DFT results

The (10-10) surface of NiAs-type VP in P63/mmc (5.4 Å film) was studied in DFT (PBEsol), where its surface energy γ equals 1.87 J/m².
a (10-10)-oriented wurtzite GaP surface in #186 (10.1 Å slab) was studied in revPBE (remark: doubtful: it includes the strain energy of another functional's geometry), where its surface energy γ equals 0.59 J/m². When GaP (F-43m) is measured, the surface energy is 1.5 J/m² (single crystal, (110) face, indentation bend fracture).